Calculations on CuCrTiO₄ (No. 157) with r²SCAN+U (remark: the magnetic order is undecided) yield a max. atomic moment of 2.42 μ_B, a saturation magnetisation μ_0M_s of 0.05 T and an energy by which FM order is favored over the best competing order of -23 meV per magnetic atom. Calculations on YNbF6 (P3) with r2SCAN yield a max. atomic moment of 0.59 μ_B, a saturation magnetisation μ_0M_s of 0.02 T, a magnitude of the spin polarisation of the Fermi-level density of states of 28 % and an energy by which FM order is favored over the best competing order of -21 meV per magnetic atom.